Computed values

DFT (r2SCAN) predicts that PdNi₃Au₃In₃ (P3m1) has a formation energy of -0.15 eV per atom.
DFT (r2SCAN) gives HfPdPtAl (F-43m) a formation energy of -1.00 eV per atom.
DFT (LDA) predicts that WMoO₆ (P4/mmm) (remark: doubtful: it includes the strain energy of another functional's geometry) has a formation energy of -2.34 eV per atom.
DFT (r2SCAN) predicts that CaTiN₂O₈ (P-3) has a formation energy of -1.29 eV per atom.
DFT (r2SCAN) gives CoPt₆In (P4/mmm) (remark: not the ground state) a formation energy of -0.27 eV per atom.
DFT-PBEsol predicts that Y₃CoAl₃Si₂ (P-62m) has a formation energy of -0.75 eV per atom.
DFT (r2SCAN) gives Cd₂Hg₂SeTe₃ (Ima2) a formation energy of -0.39 eV per atom.
hybrid DFT (HSE06) gives BaTiSe3 (P4mm) a formation energy of -1.60 eV per atom.
BLYP predicts that AuCuIn₂Si₄ (P3m1) (remark: doubtful: it includes the strain energy of another functional's geometry) has a formation energy of 0.41 eV per atom.
vdW-DF2 predicts that In₂Ga₃As₅ (Cm) has a formation energy of -0.27 eV per atom.
AM05 predicts that RuCu₃Al₆ (P3m1) has a formation energy of -0.30 eV per atom.
SevenNet-l3i5 (machine-learned potential) gives Mg3Zn4Te7 (Cm) a formation energy of -0.65 eV per atom.
DFT-PBEsol predicts that InAl₃P₂As₂ (Cmm2) has a formation energy of -0.41 eV per atom.
DFT (r2SCAN) predicts that Y₃TiN (Pm-3m) (remark: doubtful) has a formation energy of -0.66 eV per atom.
DFT (r2SCAN) gives MgMn3SeTe3 (Amm2) (remark: not the ground state) a formation energy of -0.75 eV per atom.
PET-MAD-S 1.6 (machine-learned potential) predicts that Hf₄RhCu (Cmmm) has a formation energy of -0.41 eV per atom.
PET-MAD-S 1.6 (machine-learned potential) gives V₃Mo₄ (I4/mmm) a formation energy of -0.14 eV per atom.
DFT-PBEsol predicts that Hf2SiGeO8 (I-4m2) has a formation energy of -3.01 eV per atom.
r²SCAN+rVV10 gives Fe₂CoPt₃ (P2/m) (remark: doubtful: it includes the strain energy of another functional's geometry) a formation energy of -0.29 eV per atom.
TM gives RuIr2Ge (Fm-3m) (remark: doubtful) a formation energy of 0.31 eV per atom.
DFT-PBEsol gives LaPtSbO₆ (P312) a formation energy of -1.89 eV per atom.
PET-OMat-S (machine-learned potential) gives CsRbMgFeH6 (P3m1) a formation energy of -0.25 eV per atom.
DFT (r2SCAN) gives TiPt2Al5 (I4/mmm) a formation energy of -0.74 eV per atom.
RPA@r²SCAN gives Ag₂AlBO₄ (I-4) a formation energy of -1.89 eV per atom.
DFT (LDA) gives YGaN₂ (P-3m1) (remark: doubtful: it includes the strain energy of another functional's geometry) a formation energy of -1.08 eV per atom.
r²SCAN+rVV10 predicts that LiZrPdAl (P-43m) (remark: doubtful: it includes the strain energy of another functional's geometry) has a formation energy of -0.53 eV per atom.
hybrid DFT (HSE06) gives SrZnO₂ (R-3m) a formation energy of -2.06 eV per atom.
r²SCAN+rVV10 gives Pt₂Ti₃Si₄ (P3m1) a formation energy of -0.49 eV per atom.
optB86b-vdW gives Na2MgH4 (I4/mmm) a formation energy of -0.26 eV per atom.
r²SCAN-L predicts that Hf₆RuTeSe (P-6) has a formation energy of -0.52 eV per atom.
rev-vdW-DF2 gives ZrSn₂S₆ (P-3m1) a formation energy of -0.91 eV per atom.
rSCAN gives LiNbRhIn (F-43m) a formation energy of -0.44 eV per atom.